Calculations on MnCo2Al4 (R-3m, rhombohedral) with HSE06 hybrid DFT (remark: not the ground state) yield a volume of 13.3 Å³/atom.